Simulation summary

Calculations on Al7InN2P6 in #25 with GFN1-xTB (tight binding) yield a volume of 20.0 Å³ per atom.
With hybrid DFT (HSE06), we obtain for PbPt2Pu2 in #127 a volume of 23.6 Å³ per atom.